Crystal  Symmetry  Case  Functional  Remark  Result
BeZnO2  I-42d  (110) face, 9.0 Å film  HSE06@PBE  -  calculated electronic band gap 4.58 eV
CuP2 (copper diphosphide)  P2_1/c  (001) face, 10.3 Å film  DFT-PBE  doubtful: it includes the strain energy of another functional's geometry  γ_surf 1.15 J m⁻²